Calculated properties

Within r2SCAN+rVV10 with HSE06 band edges, a La2O3(110) [Ia-3]/PbS(110) [Fm-3m] stack is found to have a valence offset (film less substrate) of -2.25 eV and a conduction offset (film less substrate) of 2.22 eV.
Within r2SCAN, Cu3Si in P6_3/mmc is found to have a shear modulus of 64 GPa and a Young's modulus of 169 GPa.
a LiCl(100) [Fm-3m]/NiSi3P4(102) [I-42m] stack was studied in r2SCAN+rVV10 with HSE06 band edges, where its valence offset (film less substrate) equals -2.49 eV and its conduction offset (film less substrate) equals 4.49 eV.
the Mo2B(101) [I4/mcm]/AlN(11-20) [P6_3mc] interface was studied in r2SCAN+rVV10 (remark: this method failed a lab check: work of separation), where its work of separation equals 2.43 J/m².
Within r2SCAN+rVV10 with HSE06 band edges, the TaC(100)/TiS3 monolayer contact (remark: the sheet didn't stay whole; this method failed a lab check: a barrier's change between two contacts, against spectra) is found to have an electron barrier of 0.0432 eV and a hole barrier of 1.07 eV.
the Ti3Al(0001) [P6_3/mmc]/LaGa2(0001) [P6/mmm] interface was studied in r2SCAN+rVV10, where its work of separation equals 3.30 J/m², its shortest distance across equals 2.57 Å and its contact potential equals 0.0412 eV.
Im-3m Mo(100) on I41/amd YPO4(110) was studied in r2SCAN+rVV10 (remark: this method failed a lab check: work of separation), where its work of separation equals 1.36 J/m².
a ZnF2(101) [P4_2/mnm]/Te2SO7(010) [Pmn2_1] stack, coincidence cell 3 was studied in r2SCAN+rVV10 with HSE06 band edges, where its valence offset (film less substrate) equals 0.0958 eV and its conduction offset (film less substrate) equals 1.42 eV.
Within r2SCAN+rVV10 with HSE06 band edges, a SrO2(001) [I4/mmm]/LiI(110) [Fm-3m] stack is found to have a valence offset (film less substrate) of -0.577 eV and a conduction offset (film less substrate) of -0.837 eV.
Within r2SCAN, ZnGa2GeP4 in P-42m is found to have a strain at the best match to Si(001) that keeps its symmetry of 0.0 %, a smallest cell that fits Si(001) within 2% of 30 Å², a strain at the best simple match to Si(001) that keeps its symmetry of 0.0 % and a strain at the best simple match to Si(001) of 0.0 %.
Within r2SCAN with HSE06 band edges, Ni2Si on BeTe(001) (remark: this method failed a lab check: a barrier's change between two contacts on one III–V crystal; this method failed a lab check: a barrier's change between two nitrides or other such compounds on Si or Ge) is found to have an electron barrier of 2.20 eV and a hole barrier of 0.212 eV.
L12 TaCo3 in Pm-3m was studied in r2SCAN, where its formation energy equals -0.08 eV/atom.